vdW-DF gives ZrPdS4 [P2/m] a calculated E_gap of 0.2 eV.
HSE06@PBE predicts that Hf2GeSiO8 [I-4] has a calculated E_gap of 6.6 eV.